Simulation summary

## triclinic BiSbCl8 (P-1, No. 2)
rev-vdW-DF2 results
net moment: 0.00 μB per atom

## C5H5N3S3 (C2/c), (110) surface
r²SCAN+rVV10 results
remark: perhaps lowered by a distortion
surface energy: 0.22 J/m²

## monoclinic TiFeMgCuO5 (P2_1, No. 4)
r²SCAN+U results
bulk modulus: 142 GPa

## monoclinic SnTi2O5 (P2_1/c, No. 14)
r²SCAN+rVV10 results
volume: 12.2 Å³ per atom

## Ti6IrCu (F4132)
r2SCAN results
energy of formation: -0.34 eV per atom

## monoclinic TaAu2F3 (P2_1/m, No. 11)
r2SCAN results
volume: 17.2 Å³ per atom

## MnGeTeO6 (P-31c)
r²SCAN+U+rVV10 results
density: 5.78 g/cm³
energy above competing phases: 0 meV/atom

## orthorhombic Ti2BaO4 (Pmmn, No. 59)
r²SCAN+U results
energy of formation: -3.17 eV per atom

## InGa3Se6 (P-3m1)
r²SCAN+rVV10 results
net moment: 0.00 μB per atom

## monoclinic AuCuFe2P2 (P2_1/m, No. 11)
r²SCAN+rVV10 results
largest atomic moment: 1.16 μB
magnetisation: 0.04 T
size of the spin polarisation at Fermi level: 29 %

## orthorhombic OsFeY (Pnma, No. 62)
r2SCAN results
net moment: 0.00 μB per atom

## tetragonal SnHg2Sc (P4/mmm, No. 123)
r²SCAN+rVV10, at 300 K with vibrations results
volume at 300 K with vibrations by r2SCAN: 22.13 Å³ per atom

## tetragonal Pd6FeTm (P4/mmm, No. 123)
r2SCAN results
shear modulus: 55 GPa
Young's modulus: 148 GPa

## monoclinic W3MgO8 (P2/m, No. 10)
r²SCAN+U results
calculated least direct gap: 1.07 eV

## monoclinic Ni3WP5 (Pm, No. 6)
r²SCAN+rVV10 results
density: 7.20 g/cm³
energy above competing phases: 37 meV/atom
cohesive energy: 5.00 eV/atom
states at Fermi level: 0.27 per eV per atom

## AlCO4 (P-1)
r²SCAN+rVV10 results
energy of formation: -2.02 eV per atom